Calculated properties

| compound | symmetry | theory | remark | enthalpy of mixing ΔH_mix from the R3 end members AlGa3O6 and Ti3AlO6 [meV atom⁻¹] |
|---|---|---|---|---|
| TiAlGa2O6 | R3 | RPBE | doubtful: it includes the strain energy of another functional's geometry | 46.93 |